DFT results

1. In-substituted wurtzite GaN (41.7% cation-site substitution), zero external stress, random alloy modelled by one Ga<sub>28</sub>In<sub>20</sub>N<sub>48</sub> SQS: r2SCAN (remark: not checked against measurements) clamped static relative permittivity perpendicular to the c axis 11.11, ε<sub>33</sub>^S (static) 12.29
2. wurtzite AlN with 8.33% Be and 8.33% Zr on the cation sublattice, zero external stress, random alloy modelled by one Al<sub>40</sub>Be<sub>4</sub>Zr<sub>4</sub>N<sub>48</sub> SQS: r2SCAN+rVV10 clamped static relative permittivity perpendicular to the c axis 9.03, ε<sub>33</sub>^S (static) 13.16
3. wurtzite-type AlN containing 8.33 at.% substitutional arsenic on an anion basis, fully relaxed Al<sub>48</sub>N<sub>44</sub>As<sub>4</sub> supercell: PBEsol clamped static relative permittivity perpendicular to the c axis 9.28, ε<sub>33</sub>^S (static) 11.72
4. Gd-substituted wurtzite Ga<sub>0.75</sub>Sc<sub>0.25</sub>N (4.17% cation-site substitution), zero external stress, random alloy modelled by one Ga<sub>34</sub>Sc<sub>12</sub>Gd<sub>2</sub>N<sub>48</sub> SQS: r2SCAN (remark: not checked against measurements) clamped static relative permittivity perpendicular to the c axis 10.79, ε<sub>33</sub>^S (static) 13.16
5. wurtzite AlN with 16.7% Zn and 16.7% Zr on the cation sublattice, (0001)-oriented film at -2% biaxial strain, single Al<sub>32</sub>Zn<sub>8</sub>Zr<sub>8</sub>N<sub>48</sub> special quasirandom structure: r2SCAN (remark: not checked against measurements) clamped static relative permittivity perpendicular to the c axis 9.94, ε<sub>33</sub>^S (static) 13.03
6. wurtzite-type Al<sub>0.67</sub>Sc<sub>0.33</sub>N substituted with beryllium on 6.25% of the cation sites and compensating nitrogen vacancies on 2.08% of the nitrogen sites, zero external stress, random alloy modelled by one Al<sub>29</sub>Sc<sub>16</sub>Be<sub>3</sub>N<sub>47</sub> SQS: r2SCAN+rVV10 clamped static relative permittivity perpendicular to the c axis 10.08, ε<sub>33</sub>^S (static) 13.21
7. Gd-substituted wurtzite GaN (50% cation-site substitution), zero external stress, random alloy modelled by one Ga<sub>24</sub>Gd<sub>24</sub>N<sub>48</sub> SQS: r2SCAN (remark: not checked against measurements) clamped static relative permittivity perpendicular to the c axis 13.74, ε<sub>33</sub>^S (static) 17.63
8. wurtzite AlN with Y on 25% of the cation sites, with the dopants confined to every second basal plane, stress-free, Al36Y12N48 cell: PBEsol clamped static relative permittivity perpendicular to the c axis 10.74, ε<sub>33</sub>^S (static) 11.27